We ran PBE0-D3(BJ)//ωB97X-D3(BJ) on gaseous W(CO)5(PMe3) (name: pentacarbonyl(trimethylphosphine)tungsten) (remark: not checked against measurements; more diffuse functions might bind the anion more) and found that its adiabatic EA is 0.32 eV and its anion vertical detachment energy is 0.38 eV.